the Bethe-Salpeter equation for an X-ray absorption spectrum (on r2SCAN's bands) gives P2 S6 Th1 (space group #84) (remark: at one of S's 2 sites) a S K-edge XANES first-peak cross section (BSE) of 0.33 Mb.
the Bethe-Salpeter equation for an X-ray absorption spectrum (on r2SCAN's bands) predicts that Ag2 Cd1 S3 Si1 Te1 (space group #8) has a S K-edge XANES first-peak cross section (BSE) of 0.26 Mb.
the Bethe-Salpeter equation for an X-ray absorption spectrum (on r2SCAN's bands) predicts that AgAlSnS4 (space group Imma) has a S K-edge XANES first-peak cross section (BSE) of 0.21 Mb.
the Bethe-Salpeter equation for an X-ray absorption spectrum (on r2SCAN's bands) predicts that Au1 O8 Rb1 S2 (space group #2) has a S K-edge XANES first-peak cross section (BSE) of 0.86 Mb.
the Bethe-Salpeter equation for an X-ray absorption spectrum (on r2SCAN's bands) gives S1 Zn1 (space group #160) a S K-edge XANES first-peak cross section (BSE) of 0.31 Mb.
the Bethe-Salpeter equation for an X-ray absorption spectrum (on r2SCAN's bands) gives α-P4S4 (space group C2/c) (remark: at one of S's 3 sites) a S K-edge XANES first-peak cross section (BSE) of 0.38 Mb.
the Bethe-Salpeter equation for an X-ray absorption spectrum (on r2SCAN's bands) gives Bi4 Ca1 S7 (space group #12) (element: S) a S K-edge XANES first-peak cross section (BSE) of 0.30 Mb.
the Bethe-Salpeter equation for an X-ray absorption spectrum (on r2SCAN's bands) gives Ag1 In1 S1 Se1 (space group #24) a S K-edge XANES first-peak cross section (BSE) of 0.20 Mb.